Calculated properties

elementary step N$_2$H$_4$* → NH$_2$NH* + H* on the Ru(0001) surface precovered by 1.3 chd nm⁻², 1.59 nm² cell, chd: 1,3-cyclohexadiene / harmonic transition-state theory on RPBE//rev-vdW-DF2 (remark: the search may have missed a lower arrangement of the layer; any barrier to entering the layer is left out) / log10 of the reaction probability per collision from the gas (300 °C, if the layer doesn't block it): -6.1
reaction MoH2(EtCp)2* → MoH(EtCp)2* + H* on Mo(110) precovered with 9.1 H per nm², 1.75 nm² of surface per periodic cell / harmonic transition-state theory on r2SCAN+rVV10//rev-vdW-DF2 (remark: the same calculation in rev-vdW-DF2 missed its lab check on clean surfaces' barriers; may be too fast, as any rise to the separated fragments isn't counted) / log10 of the reaction probability per collision from the gas (300 °C, if the layer doesn't block it): 0.0
the reaction CH3OH* → CH3O* + H* on Ir(111) precovered with 3.9 CO per nm², 1.03 nm² cell / harmonic transition-state theory on r2SCAN+rVV10//rev-vdW-DF2 (remark: the same calculation in rev-vdW-DF2 missed its lab check on clean surfaces' barriers; any barrier to entering the layer is left out) / log10 of the reaction probability per collision from the gas (300 °C, if the layer doesn't block it): -2.8
reaction Rh(MeCp)(chd)* → Rh(cyclo[C(CH2)CHCHCHCH])(chd)* + H* on Rh(111) precovered with 7.6 CO per nm², 1.57 nm² cell, chd: 1,3-cyclohexadiene / harmonic transition-state theory on RPBE//rev-vdW-DF2 (remark: any barrier to entering the layer is left out; may be too fast, as any rise to the separated fragments isn't counted) / log10 of the reaction probability per collision from the gas (300 °C, if the layer doesn't block it): -16.5
bond scission in Si$_3$H$_8$* giving SiH$_3$SiH$_2$SiH$_2$* + H* on Si-terminated tetragonal WSi$_2$(112) after adsorption of an additional 9.6 Si atoms nm⁻², 1.24 nm² of surface per periodic cell / harmonic transition-state theory on RPBE//rev-vdW-DF2 / log10 of the reaction probability per collision from the gas (300 °C): -13.2
the reaction Mo(C6H6)2* → Mo(C6H6)* + C6H6* on Si-terminated tetragonal MoSi2(112) precovered with 6.1 Cl per nm², 1.65 nm² cell / harmonic transition-state theory on optB88-vdW//rev-vdW-DF2 (remark: the same calculation in rev-vdW-DF2 missed its lab check on clean surfaces' barriers; the barrier may be too high, as the path starts above the reactants' lowest state; the surface itself rearranges; the layer rearranges into a higher form than its reference, and a lower one may exist; the search may have missed a lower arrangement of the layer; may include a further rebuilding of the surface; only an estimate, as no saddle converged; may be too fast, as any rise to the separated fragments isn't counted) / log10 of the reaction probability per collision from the gas (300 °C, if the layer doesn't block it): -13.5
reaction Sc(Me-amd)3* → Sc(CH3NC(CH3)NCH2)(Me-amd)2* + H* on Al/Sc-terminated Al3Sc(111) precovered with 2.5 CH3CH(CH2)CH3 per nm², 2.03 nm² cell, Me-amd: N,N'-dimethylacetamidinate / harmonic transition-state theory on RPBE//rev-vdW-DF2 (remark: may be too fast, as any rise to the separated fragments isn't counted) / log10 of the reaction probability per collision from the gas (300 °C, if the layer doesn't block it): -41.8
SiH$_3$Cl* → SiH$_2$Cl* + H* on Si-terminated C54-TiSi$_2$(111) with preadsorbed N(CH$_3$)$_2$ at 3.7 nm⁻², 1.36 nm² of surface per periodic cell / harmonic transition-state theory on optB88-vdW//rev-vdW-DF2 (remark: the same calculation in rev-vdW-DF2 missed its lab check on clean surfaces' barriers; any barrier to entering the layer is left out; no saddle, as the path falls straight to the products) / log10 of the reaction probability per collision from the gas (300 °C, if the layer doesn't block it): -2.8
Al(CH$_3$)$_3$(a) → Al(CH$_3$)$_2$(a) + CH$_3$(a) on Al-terminated Al$_3$Ti(110) with 3.6 adsorbed N(CH$_3$)$_2$ per nm², 1.4 nm² of surface per periodic cell / harmonic transition-state theory on r2SCAN+rVV10//rev-vdW-DF2 (remark: the same calculation in rev-vdW-DF2 missed its lab check on clean surfaces' barriers; the layer rearranges into a higher form than its reference, and a lower one may exist; the barrier may be far too high, as the top wasn't joined to the reactant; no saddle, as the path falls straight to the products; further bonds break past the saddle) / log10 of the reaction probability per collision from the gas (300 °C, if the layer doesn't block it): -10.3
reaction RuCp2* → Ru(cyclo[CCHCHCHCH])(Cp)* + H* on Al-terminated RuAl(100) precovered with 3.1 CH3CH(CH2)CH3 per nm², 1.61 nm² of surface per periodic cell / harmonic transition-state theory on RPBE//rev-vdW-DF2 (remark: the saddle has no imaginary mode on a rigid slab; may be too fast, as any rise to the separated fragments isn't counted) / log10 of the reaction probability per collision from the gas (300 °C, if the layer doesn't block it): -30.3
the reaction Co(tmeda)Cl2* → Co(CH3N(CH3)CH2CHN(CH3)CH3)Cl2* + H* on Si-terminated CoSi2(111) precovered with 6.1 I per nm², 1.49 nm² cell, tmeda: tetramethylethylenediamine / harmonic transition-state theory on optB88-vdW//rev-vdW-DF2 (remark: the same calculation in rev-vdW-DF2 missed its lab check on clean surfaces' barriers; the barrier may be too high, as the path starts above the reactants' lowest state; the layer rearranges into a higher form than its reference, and a lower one may exist; the search may have missed a lower arrangement of the layer; may be too fast, as any rise to the separated fragments isn't counted) / log10 of the reaction probability per collision from the gas (300 °C, if the layer doesn't block it): -23.5
Si$_2$Cl$_6$* → 2 SiCl$_3$* on Si-terminated TaSi$_2$(10$\bar{1}$2) with 6.5 CH$_3$/nm² preadsorbed, 1.53 nm² of surface per periodic cell / harmonic transition-state theory on RPBE//rev-vdW-DF2 (remark: the surface itself rearranges; the barrier may be too low, as DFT didn't follow the whole path; may be too fast, as any rise to the separated fragments isn't counted) / log10 of the reaction probability per collision from the gas (300 °C, if the layer doesn't block it): -27.4